When WMn2B4 (space group Immm) is calculated with DFT (PBE), the E_form is -0.41 eV per atom. Experimentally, BeSO4 (tetragonal, I-4) has a formation enthalpy of -1200.8 kJ/mol (298 K). We ran r2SCAN meta-GGA on beryllium sulphate (BeSO4) (space group F-43m) and found that its E_form is -1.90 eV per atom. When LiMnGa2O5 (space group C2/m) is calculated with r2SCAN+U, the E_form is -2.16 eV per atom. We ran r2SCAN+U on Ag2 Cl8 Fe1 Li3 (space group C2/m) and found that its E_form is -1.34 eV per atom. We ran r2SCAN meta-GGA on B1 Ba1 Ca2 N3 (space group P4/mmm) and found that its E_form is -1.01 eV per atom. When Be1 Fe1 Si1 (space group Fdd2) is calculated with r2SCAN meta-GGA, the E_form is -0.27 eV per atom. When Cs2KZn3As3 (space group P-62m) is calculated with r2SCAN+rVV10, the E_form is -0.56 eV per atom. We ran r2SCAN+rVV10 on K2 Se5 Tl8 (space group I422) and found that its E_form is -0.61 eV per atom.